Calculated properties

| Crystal | Symmetry | Method | Result |
|---|---|---|---|
| monoclinic PdPt₂Bi₄ | #12 | r²SCAN+rVV10 | 4d-projected electron count per Pd site in the occupied bands 9.3; normalized first moment of the occupied Pd 4d projected density of states about EF -3.30 eV; 5d-projected electron count per Pt site in the occupied bands 9.0; normalized first moment of the occupied Pt 5d projected density of states about EF -3.49 eV; 6s-projected electron count per Bi site in the occupied bands 1.8; normalized first moment of the occupied Bi 6s projected density of states about EF -11.09 eV |
| LaRh4O8 | R-3m | DFT-r2SCAN | density of states at the Fermi energy 0.12 per eV per atom |